Relaxed structures from a DFT study of these cases:
- a Si vacancy with added H near the interface of SiO2 on Si0.75Ge0.25(001) strained to Si
- a Si vacancy near the interface of SiO2 on Si0.75Ge0.25(001) strained to Si

They can include metastable forms and reference structures, such as a clean host or a free molecule. Learned potentials proposed many of the starting structures, and made any amorphous part.

A periodic cell (Ge20H7O69Si112, charge -1), relaxed in r2SCAN:
208
Lattice="10.8886 0 0 0 10.8886 0 0.5327 0.1803 30.2467" pbc="T T T"
O 2.811 8.223 0.149
O 8.323 2.739 0.251
Si 4.402 4.137 0.646
Si 1.652 7.125 0.593
Si 3.934 9.343 0.631
Si 1.283 1.309 0.713
Si 7.248 1.591 0.766
Si 9.437 3.81 0.842
Si 7.454 7.409 0.772
Si 9.145 9.133 0.758
Si 2.809 5.441 1.848
Si 2.828 0.068 1.974
Si 8.326 5.558 1.982
Si 0.098 8.229 1.971
Si 5.579 8.235 1.951
Si 5.685 2.797 2.061
Si 8.29 10.881 2.102
Si 0.044 2.636 2.18
Si 4.215 1.434 3.335
Si 1.5 4.1 3.326
Si 4.201 6.804 3.264
Si 1.469 9.58 3.347
Si 7.002 4.183 3.404
Si 9.705 6.844 3.396
Si 6.849 9.586 3.418
Si 9.61 1.311 3.527
Si 2.879 2.795 4.722
Ge 5.537 5.481 4.749
Si 2.869 8.202 4.66
Si 8.298 8.233 4.727
Ge 5.511 0.061 4.805
Si 8.315 2.795 4.789
Ge 0.148 5.444 4.776
Ge 0.124 10.852 4.843
Si 4.15 9.532 6.145
Ge 1.519 1.423 6.153
Ge 6.931 1.461 6.191
Si 4.2 4.115 6.169
Si 9.667 4.094 6.193
Ge 1.546 6.867 6.153
Ge 6.948 6.875 6.152
Si 9.603 9.534 6.213
Si 8.305 5.466 7.532
Si 5.545 8.234 7.529
Si 10.995 8.191 7.536
Si 2.845 10.908 7.54
Si 8.296 0.076 7.58
Si 0.133 2.752 7.566
Si 5.554 2.804 7.579
Si 2.894 5.481 7.566
Si 4.188 1.414 8.887
Si 1.535 4.079 8.893
Si 6.963 4.13 8.937
Si 9.651 6.826 8.89
Si 4.239 6.868 8.939
Si 1.466 9.554 8.887
Si 6.902 9.594 8.886
Si 9.638 1.456 8.975
Ge 11.021 5.41 10.244
Si 8.271 8.222 10.193
Ge 5.526 0.07 10.297
Si 2.893 2.759 10.302
Si 2.847 8.235 10.257
Ge 10.98 10.888 10.308
Si 8.332 2.873 10.387
Ge 5.617 5.49 10.356
Ge 1.508 6.822 11.633
Si 9.593 9.467 11.639
Ge 1.506 1.398 11.696
Ge 6.917 1.464 11.725
Si 4.243 4.095 11.725
Si 4.123 9.606 11.672
Si 9.651 4.288 11.829
Ge 7.029 6.923 11.761
Si 10.693 7.835 12.937
Si 11 2.776 13.037
Si 5.503 8.281 12.987
Si 8.216 10.817 12.994
Si 2.892 5.461 13.063
Si 2.759 10.843 13.145
Si 5.618 2.867 13.197
Si 8.649 6.014 13.328
Si 9.613 1.3 14.238
Si 1.256 9.221 14.235
Si 1.547 4.059 14.403
Si 4.253 6.893 14.382
Si 6.848 9.509 14.435
Si 4.184 1.42 14.508
Si 7.158 4.319 14.479
H 10.203 6.293 15.541
Si 10.839 10.643 15.501
Si 8.192 7.934 15.569
Si 8.369 2.648 15.699
Si 2.73 8.102 15.708
Ge 5.771 5.731 15.839
Si 3.024 2.941 15.909
Ge 5.526 10.908 15.887
Ge 0.306 5.237 16.037
O 1.057 0.643 16.335
Si 9.334 9.533 16.886
Si 7.307 1.072 17.105
Si 10.094 3.433 17.065
Si 4.254 4.527 17.065
Si 3.9 9.591 17.069
Si 1.902 6.48 17.224
Si 0.833 1.819 17.422
O 2.318 2.487 17.374
Ge 6.907 7.21 17.491
O 8.319 10.714 17.488
O 3.155 5.56 17.747
H 3.003 10.503 17.829
O 9.992 8.815 18.223
O 5.085 3.799 18.265
O 6.93 1.899 18.478
H 9.705 3.731 18.46
O 1.167 7.14 18.525
Si 5.294 8.553 18.596
O 0.411 1.094 18.808
Si 6.391 3.31 19.067
O 7.569 4.432 19.102
Si 10.623 7.609 19.104
O 9.598 6.339 19.155
Si 8 5.999 19.324
O 5.88 9.857 19.444
O 4.695 7.553 19.772
Si 10.953 1.208 20.368
O 5.894 3.067 20.578
O 10.948 8.156 20.597
O 9.352 1.172 20.702
O 0.694 2.589 20.897
O 7.738 6.302 20.926
Si 5.618 10.418 20.939
O 4.617 0.795 21.026
O 0.697 10.763 21.05
O 3.29 3.022 21.195
Si 4.732 2.357 21.437
Si 4.551 7.687 21.378
O 7.024 10.928 21.535
O 1.591 4.97 21.642
Si 10.885 9.411 21.604
Si 8.58 0.267 21.816
Si 1.811 3.349 21.771
O 3.03 7.288 21.773
O 4.939 9.211 21.797
O 9.312 9.714 21.877
O 5.525 6.685 22.187
Si 7.024 6.117 22.369
Si 2.333 6.068 22.569
O 6.993 4.565 22.856
O 5.208 2.554 22.979
O 0.739 9.081 22.991
O 8.723 0.989 23.251
O 1.589 2.806 23.277
O 3.489 5.243 23.347
O 7.73 6.972 23.561
O 1.342 6.649 23.704
Si 6.207 3.517 23.817
H 2.038 3.229 24.016
Si 0.657 8.025 24.198
O 10.025 7.706 24.557
Si 8.092 1.224 24.709
O 7.205 2.576 24.672
O 5.354 4.373 24.898
Si 3.935 5.131 24.885
Si 8.557 7.21 24.93
O 7.193 10.816 25.138
O 1.374 8.631 25.496
O 2.761 4.226 25.555
O 4.058 6.591 25.555
O 9.33 1.456 25.726
O 8.656 5.805 25.75
O 7.924 8.368 25.884
O 5.419 8.866 25.953
Si 6.874 9.577 26.143
H 2.828 10.611 26.097
O 0.756 2.72 26.389
Si 4.541 7.682 26.651
Si 2.139 9.446 26.661
Si 10.152 2.253 26.86
Si 2.034 3.594 26.851
O 9.341 3.618 27.212
Si 8.951 5.197 27.222
O 3.238 8.406 27.29
O 3.112 2.642 27.586
O 6.926 10.211 27.642
O 5.28 4.185 27.657
O 1.63 4.812 27.822
O 5.413 6.863 27.756
O 1.076 9.965 27.77
O 10.179 6.046 27.89
O 5.372 1.476 27.969
O 10.344 1.205 28.087
O 7.603 5.371 28.091
Si 4.567 2.848 28.257
Si 6.017 5.473 28.34
Si 6.157 0.262 28.718
Si 0.569 5.567 28.779
Si 11.023 10.792 28.795
O 9.915 9.783 29.422
O 1.363 6.776 29.501
O 5.104 10.223 29.532
H 7.708 7.354 29.582
O 7.223 0.968 29.698
O 4.426 3.143 29.844
O 10.894 4.499 29.842
O 5.747 5.402 29.941
H 2.342 2.453 29.99
O 0.981 0.382 30.08

A periodic cell (Ge20H7O69Si112, net moment 1 μB), relaxed in r2SCAN:
208
Lattice="10.8886 0 0 0 10.8886 0 0.5327 0.1803 30.2467" pbc="T T T"
O 2.827 8.2 0.139
O 8.341 2.713 0.237
Si 4.411 4.121 0.626
Si 1.667 7.107 0.58
Si 3.946 9.323 0.618
Si 1.288 1.286 0.701
Si 7.261 1.571 0.749
Si 7.462 7.381 0.746
Si 9.152 9.106 0.733
Si 9.453 3.784 0.827
Si 2.822 5.421 1.833
Si 0.108 8.209 1.949
Si 5.592 8.208 1.93
Si 2.836 0.044 1.956
Si 5.695 2.776 2.038
Si 8.332 5.529 1.955
Si 8.304 10.854 2.079
Si 0.059 2.616 2.169
Si 4.216 6.78 3.245
Si 4.227 1.409 3.306
Si 1.514 4.08 3.307
Si 1.481 9.557 3.329
Si 7.011 4.155 3.385
Si 9.716 6.812 3.356
Si 6.866 9.556 3.393
Si 9.625 1.282 3.505
Si 2.883 8.177 4.639
Si 2.892 2.767 4.692
Ge 0.153 5.422 4.744
Ge 5.546 5.452 4.73
Si 8.316 8.191 4.69
Ge 5.522 0.03 4.769
Si 8.323 2.76 4.766
Ge 0.137 10.825 4.826
Ge 1.535 1.402 6.129
Si 4.205 4.081 6.143
Ge 1.551 6.84 6.117
Ge 6.966 6.844 6.124
Si 4.17 9.508 6.118
Ge 6.942 1.414 6.162
Si 9.675 4.071 6.159
Si 9.625 9.479 6.175
Si 0.143 2.739 7.529
Si 5.56 2.761 7.541
Si 2.885 5.449 7.527
Si 8.315 5.432 7.509
Si 0.133 8.16 7.52
Si 5.567 8.202 7.497
Si 2.864 10.884 7.51
Si 8.304 10.887 7.527
Si 4.197 1.385 8.866
Si 9.651 1.386 8.875
Si 1.527 4.07 8.88
Si 6.959 4.085 8.895
Si 4.239 6.836 8.875
Si 9.665 6.794 8.864
Si 1.503 9.528 8.866
Si 6.924 9.539 8.879
Si 2.9 8.211 10.232
Si 8.306 8.167 10.2
Ge 11.02 10.9 10.248
Si 2.895 2.745 10.269
Si 8.31 2.735 10.275
Ge 5.584 5.445 10.286
Ge 11.016 5.404 10.256
Ge 5.537 10.913 10.268
Ge 1.567 6.805 11.602
Si 9.618 9.52 11.571
Ge 1.542 1.382 11.681
Ge 6.903 1.411 11.709
Si 4.224 4.077 11.699
Si 9.662 4.058 11.683
Ge 7.004 6.834 11.697
Si 4.187 9.563 11.686
Si 10.993 8.153 12.861
Si 5.578 8.223 13.011
Si 8.248 10.805 12.979
Si 11.032 2.723 13.052
Si 2.896 5.445 13.067
Si 8.331 5.392 13.066
Si 2.84 10.878 13.132
Si 5.546 2.788 13.164
H 10.097 7.216 13.603
Si 9.606 1.283 14.253
Si 1.392 9.408 14.319
Si 1.441 4.163 14.412
Si 4.265 6.881 14.379
Si 6.987 9.433 14.435
Si 4.162 1.417 14.53
Si 6.993 4.143 14.517
Si 10.874 10.735 15.599
Si 8.38 2.644 15.713
Si 2.783 8.14 15.703
Ge 10.923 5.513 15.862
Ge 5.765 5.737 15.858
Si 8.365 8.098 15.9
Ge 5.612 10.885 15.89
Si 2.984 3.009 15.956
O 1.048 0.891 16.294
Si 10.06 3.624 17.022
Si 4.189 4.619 17.103
Si 3.958 9.604 17.067
Si 9.416 9.741 17.147
Si 7.304 1.159 17.161
Si 1.772 6.576 17.15
O 2.305 2.612 17.446
Si 0.795 1.995 17.453
Ge 6.921 7.174 17.537
O 3.002 5.616 17.669
O 8.375 10.912 17.679
H 3.05 10.554 17.77
O 6.779 2.017 18.447
H 9.597 3.904 18.395
O 4.995 3.989 18.371
O 1.102 7.238 18.48
O 10.005 9.005 18.495
Si 5.308 8.564 18.624
O 11.21 1.188 18.772
Si 6.3 3.408 19.122
O 7.528 4.475 19.182
O 9.576 6.429 19.203
Si 10.624 7.681 19.213
Si 7.996 6.029 19.405
O 5.9 9.857 19.466
O 4.7 7.544 19.765
Si 10.915 1.223 20.359
O 5.828 3.098 20.62
O 9.323 1.163 20.71
O 11.026 8.119 20.718
O 0.656 2.599 20.896
O 4.63 0.783 21.048
O 7.749 6.339 20.995
Si 5.624 10.404 20.973
O 0.697 10.769 20.989
O 3.241 2.97 21.252
Si 4.534 7.667 21.377
Si 4.697 2.342 21.484
O 1.57 4.968 21.629
O 7.032 10.883 21.576
O 3.009 7.278 21.741
Si 10.93 9.439 21.65
Si 8.585 0.258 21.848
Si 1.761 3.348 21.795
O 4.929 9.187 21.799
O 9.352 9.723 21.91
O 5.491 6.646 22.174
Si 6.993 6.109 22.415
Si 2.305 6.072 22.556
O 6.984 4.547 22.868
O 5.194 2.534 23.017
O 0.794 9.171 23.048
O 8.719 1.007 23.266
O 1.494 2.831 23.3
O 3.455 5.246 23.342
O 7.64 6.972 23.624
O 1.316 6.678 23.674
Si 6.196 3.508 23.842
H 1.955 3.238 24.041
Si 0.638 8.047 24.196
O 9.979 7.739 24.44
Si 8.084 1.222 24.727
O 7.192 2.573 24.702
O 5.337 4.388 24.896
Si 3.91 5.132 24.878
Si 8.555 7.22 24.934
O 7.192 10.803 25.132
O 2.746 4.211 25.54
O 4.027 6.592 25.548
O 1.298 8.565 25.56
O 9.319 1.444 25.747
O 8.717 5.816 25.742
O 7.955 8.37 25.915
O 5.436 8.841 25.936
H 2.779 10.573 26.006
Si 6.882 9.565 26.143
O 0.753 2.701 26.387
Si 4.536 7.678 26.639
Si 2.12 9.432 26.65
Si 2.03 3.578 26.842
Si 10.15 2.246 26.869
O 9.349 3.619 27.215
Si 8.964 5.198 27.219
O 3.247 8.424 27.278
O 3.111 2.629 27.574
O 5.279 4.17 27.645
O 6.926 10.2 27.639
O 5.395 6.85 27.747
O 1.629 4.802 27.806
O 1.103 9.99 27.78
O 10.177 6.042 27.918
O 5.371 1.464 27.96
O 10.343 1.206 28.104
O 7.597 5.374 28.055
Si 4.565 2.835 28.244
Si 6.013 5.463 28.32
Si 6.157 0.252 28.709
Si 0.58 5.552 28.775
Si 11.021 10.786 28.797
O 9.916 9.756 29.399
O 1.381 6.759 29.493
O 5.109 10.214 29.527
H 7.712 7.329 29.558
O 7.229 0.955 29.686
O 4.422 3.129 29.833
O 10.926 4.476 29.843
O 5.758 5.385 29.926
H 2.345 2.408 29.957
O 0.95 0.357 30.11

A periodic cell (Ge20H7O69Si112, net moment 1 μB), relaxed in r2SCAN:
208
Lattice="10.8886 0 0 0 10.8886 0 0.5327 0.1803 30.2467" pbc="T T T"
O 2.808 8.203 0.146
O 8.326 2.718 0.244
Si 4.398 4.124 0.634
Si 1.649 7.107 0.584
Si 3.932 9.325 0.619
Si 1.278 1.292 0.706
Si 9.139 9.112 0.74
Si 7.247 1.575 0.756
Si 9.441 3.79 0.828
Si 7.45 7.387 0.754
Si 2.806 5.423 1.839
Si 5.577 8.212 1.935
Si 2.824 0.047 1.961
Si 5.682 2.78 2.049
Si 8.323 5.536 1.961
Si 0.09 8.208 1.959
Si 8.287 10.859 2.088
Si 0.045 2.62 2.173
Si 4.2 6.783 3.25
Si 4.213 1.412 3.318
Si 1.5 4.08 3.316
Si 1.465 9.557 3.33
Si 7.004 4.163 3.387
Si 9.697 6.816 3.38
Si 6.846 9.561 3.402
Si 9.61 1.287 3.51
Si 2.864 8.179 4.642
Si 2.876 2.768 4.706
Ge 5.536 5.457 4.73
Si 8.289 8.202 4.709
Ge 5.504 0.033 4.786
Si 8.312 2.769 4.771
Ge 0.141 5.416 4.762
Ge 0.121 10.825 4.827
Ge 1.518 1.393 6.137
Si 4.201 4.087 6.144
Ge 1.54 6.84 6.129
Ge 6.934 6.852 6.142
Si 4.14 9.509 6.129
Ge 6.928 1.432 6.165
Si 9.664 4.06 6.181
Si 9.603 9.496 6.188
Si 8.299 5.439 7.51
Si 2.889 5.45 7.532
Si 5.52 8.207 7.519
Si 10.999 8.163 7.518
Si 2.839 10.881 7.532
Si 8.287 10.919 7.541
Si 11.02 2.712 7.553
Si 5.547 2.768 7.552
Si 4.183 1.388 8.875
Si 9.638 1.38 8.939
Si 1.549 4.044 8.862
Si 6.951 4.099 8.9
Si 4.202 6.84 8.925
Si 9.648 6.8 8.864
Si 1.466 9.519 8.883
Si 6.883 9.574 8.86
Si 8.258 8.203 10.149
Ge 11.04 5.384 10.195
Si 2.894 2.733 10.294
Si 8.308 2.785 10.306
Ge 5.586 5.452 10.307
Si 2.822 8.203 10.28
Ge 10.985 10.84 10.316
Ge 5.513 10.929 10.289
Si 9.549 9.435 11.633
Ge 1.52 1.36 11.693
Ge 6.903 1.447 11.707
Si 4.232 4.086 11.715
Si 9.696 4.129 11.687
Ge 1.462 6.777 11.662
Ge 7.005 6.886 11.678
Si 4.135 9.567 11.686
Si 11.029 2.734 13.047
Si 8.666 5.791 13.027
Si 10.606 7.788 12.952
Si 5.541 8.245 12.994
Si 8.224 10.834 12.987
Si 2.889 5.446 13.075
Si 5.637 2.882 13.178
Si 2.766 10.819 13.154
Si 9.61 1.298 14.261
Si 1.199 9.218 14.273
Si 1.541 4.059 14.425
Si 4.253 6.895 14.38
Si 6.859 9.547 14.42
Si 4.199 1.438 14.524
Si 7.203 4.35 14.468
H 10.094 6.233 15.49
Si 10.862 10.696 15.571
Si 8.404 2.7 15.706
Si 2.733 8.133 15.687
Ge 5.802 5.762 15.832
Si 3.049 2.969 15.942
Si 8.178 8.284 15.881
Ge 5.564 10.937 15.915
Ge 11.157 5.267 16.029
O 1.129 0.754 16.268
Si 10.125 3.453 17.106
Si 4.252 4.6 17.081
Si 3.903 9.619 17.052
Si 9.394 9.781 17.129
Si 7.301 1.197 17.151
Si 1.861 6.554 17.198
Si 0.884 1.849 17.444
O 2.365 2.528 17.42
Ge 6.887 7.204 17.543
O 3.119 5.631 17.696
O 8.403 10.986 17.68
H 3.007 10.537 17.806
O 5.05 3.983 18.355
O 10.005 8.989 18.438
O 6.822 2.03 18.466
H 9.697 3.756 18.488
O 1.142 7.243 18.489
Si 5.258 8.569 18.605
O 0.459 1.052 18.788
Si 6.351 3.429 19.122
O 7.578 4.499 19.146
O 9.604 6.435 19.174
Si 10.646 7.694 19.188
Si 8.023 6.056 19.385
O 5.86 9.873 19.426
O 4.654 7.57 19.766
Si 10.996 1.188 20.36
O 5.883 3.14 20.626
O 9.397 1.145 20.69
O 11.032 8.143 20.694
O 0.72 2.593 20.845
Si 5.643 10.42 20.94
O 4.676 0.817 21.038
O 7.769 6.352 20.978
O 0.759 10.764 21.064
O 3.293 3.003 21.232
Si 4.537 7.694 21.381
Si 4.746 2.374 21.477
O 7.08 10.872 21.496
O 1.603 4.976 21.617
Si 10.959 9.428 21.674
Si 8.62 0.261 21.821
Si 1.804 3.354 21.765
O 3.02 7.302 21.783
O 4.95 9.214 21.788
O 9.385 9.728 21.935
O 5.512 6.672 22.156
Si 7.012 6.134 22.401
Si 2.328 6.069 22.567
O 7.003 4.578 22.873
O 5.228 2.556 23.014
O 0.811 9.12 23.066
O 8.7 1.028 23.234
O 1.525 2.821 23.262
O 3.486 5.244 23.344
O 7.662 7.001 23.608
O 1.328 6.637 23.696
Si 6.222 3.533 23.846
H 1.975 3.222 24.013
Si 0.655 8.007 24.223
O 10 7.704 24.482
Si 8.092 1.232 24.709
O 7.217 2.594 24.704
O 5.358 4.4 24.907
Si 3.927 5.135 24.885
Si 8.552 7.223 24.94
O 7.195 10.818 25.124
O 2.761 4.213 25.543
O 4.034 6.596 25.554
O 1.323 8.535 25.578
O 9.34 1.438 25.718
O 8.668 5.814 25.75
O 7.96 8.388 25.908
O 5.442 8.847 25.933
H 2.774 10.567 26.021
Si 6.884 9.58 26.136
O 0.757 2.707 26.374
Si 4.55 7.681 26.644
Si 2.127 9.42 26.667
Si 2.032 3.583 26.84
Si 10.156 2.242 26.851
O 9.345 3.61 27.198
Si 8.95 5.187 27.217
O 3.266 8.426 27.296
O 3.102 2.631 27.582
O 6.921 10.213 27.634
O 5.268 4.174 27.653
O 5.418 6.852 27.745
O 1.624 4.805 27.805
O 1.101 9.971 27.793
O 10.17 6.035 27.901
O 5.362 1.467 27.967
O 10.347 1.198 28.084
O 7.598 5.348 28.081
Si 4.556 2.837 28.252
Si 6.013 5.46 28.33
Si 6.149 0.254 28.711
Si 0.569 5.551 28.771
Si 11.017 10.784 28.796
O 9.907 9.764 29.407
O 1.365 6.759 29.495
O 5.102 10.209 29.526
H 7.701 7.332 29.565
O 7.216 0.956 29.694
O 4.415 3.13 29.841
O 10.908 4.477 29.837
O 5.743 5.391 29.934
H 2.336 2.421 29.969
O 0.943 0.367 30.106

A periodic cell (Ge20H7O69Si112, charge +1), relaxed in r2SCAN:
208
Lattice="10.8886 0 0 0 10.8886 0 0.5327 0.1803 30.2467" pbc="T T T"
O 2.835 8.207 0.145
O 8.349 2.724 0.244
Si 4.417 4.125 0.623
Si 1.674 7.113 0.575
Si 3.954 9.331 0.619
Si 1.294 1.289 0.698
Si 7.27 1.578 0.744
Si 9.16 9.111 0.734
Si 9.462 3.794 0.83
Si 7.472 7.386 0.751
Si 2.829 5.428 1.83
Si 0.117 8.217 1.949
Si 5.601 8.215 1.93
Si 2.844 0.052 1.958
Si 5.704 2.783 2.037
Si 8.342 5.537 1.964
Si 8.312 10.862 2.078
Si 0.07 2.623 2.169
Si 4.223 6.787 3.241
Si 4.236 1.419 3.306
Si 1.524 4.088 3.305
Si 1.489 9.565 3.328
Si 7.018 4.162 3.384
Si 9.729 6.826 3.362
Si 6.875 9.566 3.391
Si 9.633 1.29 3.503
Si 2.894 8.186 4.636
Si 2.901 2.777 4.693
Ge 0.167 5.429 4.744
Ge 5.553 5.46 4.726
Si 8.323 8.206 4.692
Ge 5.531 0.039 4.768
Si 8.333 2.769 4.764
Ge 0.145 10.834 4.823
Ge 1.543 1.411 6.125
Si 4.217 4.092 6.143
Ge 1.567 6.848 6.118
Ge 6.973 6.853 6.116
Si 4.179 9.517 6.115
Ge 6.951 1.425 6.161
Si 9.685 4.08 6.153
Si 9.632 9.497 6.177
Si 0.153 2.751 7.524
Si 5.568 2.768 7.541
Si 8.324 5.443 7.498
Si 2.901 5.455 7.533
Si 0.142 8.169 7.51
Si 5.579 8.211 7.491
Si 2.871 10.892 7.504
Si 8.311 10.907 7.534
Si 4.202 1.394 8.861
Si 9.667 1.408 8.882
Si 1.537 4.077 8.877
Si 6.978 4.098 8.89
Si 9.672 6.803 8.852
Si 4.257 6.854 8.879
Si 1.509 9.533 8.855
Si 6.93 9.55 8.874
Ge 11.028 5.424 10.242
Si 2.901 8.218 10.222
Si 8.324 8.183 10.186
Ge 11.028 10.905 10.237
Si 2.899 2.748 10.267
Si 8.307 2.752 10.286
Ge 5.594 5.434 10.289
Ge 5.538 10.918 10.261
Ge 1.576 6.81 11.598
Si 9.623 9.534 11.564
Ge 1.546 1.379 11.67
Ge 6.905 1.415 11.704
Si 4.227 4.08 11.703
Si 9.706 4.074 11.693
Ge 7.014 6.881 11.701
Si 4.178 9.572 11.671
Si 11.003 8.167 12.841
Si 8.23 5.314 13.015
Si 5.548 8.232 13.006
Si 8.247 10.81 12.973
Si 11.042 2.705 13.055
Si 2.893 5.442 13.066
Si 2.838 10.879 13.122
Si 5.542 2.778 13.158
H 10.121 7.257 13.62
Si 9.598 1.283 14.255
Si 1.394 9.414 14.307
Si 1.46 4.132 14.407
Si 4.254 6.878 14.377
Si 6.947 9.461 14.414
Si 4.16 1.406 14.531
Si 6.968 4.127 14.57
Si 10.87 10.73 15.589
Si 8.381 2.63 15.732
Si 2.773 8.14 15.694
Ge 10.903 5.465 15.816
Ge 5.739 5.743 15.872
Si 8.263 8.129 15.891
Ge 5.591 10.879 15.904
Si 2.983 2.984 15.958
O 1.041 0.876 16.297
Si 10.064 3.61 17.035
Si 4.166 4.603 17.104
Si 1.745 6.57 17.118
Si 3.937 9.596 17.076
Si 9.409 9.73 17.131
Si 7.289 1.147 17.169
O 2.305 2.591 17.446
Si 0.794 1.974 17.465
O 2.962 5.594 17.633
Ge 6.894 7.166 17.555
O 8.363 10.895 17.663
H 3.027 10.549 17.77
O 6.76 2.009 18.445
H 9.603 3.917 18.401
O 4.978 3.982 18.368
O 1.073 7.214 18.448
O 9.983 8.976 18.464
Si 5.282 8.561 18.645
O 11.2 1.167 18.776
Si 6.283 3.402 19.126
O 7.513 4.469 19.157
O 9.561 6.413 19.193
Si 10.608 7.665 19.204
Si 7.986 6.014 19.414
O 5.882 9.856 19.466
O 4.684 7.535 19.775
Si 10.914 1.213 20.369
O 5.819 3.101 20.622
O 9.321 1.153 20.714
O 11.022 8.117 20.695
O 0.659 2.593 20.886
O 4.629 0.785 21.048
O 7.734 6.325 20.993
Si 5.617 10.403 20.982
O 0.698 10.758 20.991
O 3.238 2.97 21.255
Si 4.523 7.663 21.395
Si 4.692 2.342 21.495
O 1.562 4.962 21.638
Si 10.929 9.426 21.649
O 7.032 10.87 21.57
Si 1.757 3.342 21.801
O 3 7.27 21.751
O 4.916 9.187 21.799
Si 8.584 0.246 21.854
O 9.35 9.709 21.903
O 5.492 6.651 22.186
Si 6.99 6.104 22.427
Si 2.3 6.061 22.571
O 6.979 4.543 22.87
O 5.196 2.528 23.022
O 0.795 9.148 23.038
O 8.72 0.994 23.27
O 1.485 2.814 23.299
O 3.457 5.238 23.346
O 7.657 6.97 23.619
O 1.314 6.667 23.69
Si 6.198 3.502 23.85
H 1.939 3.217 24.048
Si 0.642 8.042 24.206
O 9.985 7.742 24.461
Si 8.087 1.215 24.734
O 7.197 2.567 24.703
O 5.339 4.383 24.902
Si 3.911 5.126 24.884
Si 8.558 7.218 24.942
O 7.193 10.799 25.136
O 2.748 4.203 25.543
O 4.027 6.587 25.552
O 1.314 8.578 25.555
O 8.714 5.811 25.745
O 9.322 1.439 25.753
O 7.949 8.364 25.919
O 5.433 8.841 25.935
H 2.795 10.58 26.024
Si 6.88 9.561 26.145
O 0.757 2.697 26.389
Si 4.537 7.676 26.641
Si 2.131 9.436 26.656
Si 2.032 3.574 26.846
Si 10.154 2.244 26.872
O 9.355 3.617 27.222
Si 8.967 5.196 27.222
O 3.25 8.42 27.285
O 3.112 2.628 27.584
O 5.279 4.175 27.65
O 6.926 10.197 27.642
O 5.404 6.854 27.748
O 1.632 4.801 27.809
O 1.11 9.987 27.788
O 10.179 6.043 27.92
O 5.38 1.47 27.962
O 10.349 1.208 28.111
O 7.602 5.371 28.064
Si 4.569 2.837 28.246
Si 6.019 5.466 28.32
Si 6.165 0.257 28.707
Si 0.585 5.558 28.773
Si 11.028 10.788 28.799
O 9.922 9.758 29.404
O 1.388 6.765 29.492
O 5.116 10.226 29.535
H 7.723 7.324 29.564
O 7.239 0.959 29.687
O 4.429 3.129 29.839
O 10.936 4.489 29.853
O 5.762 5.392 29.929
H 2.35 2.412 29.954
O 0.953 0.356 30.119
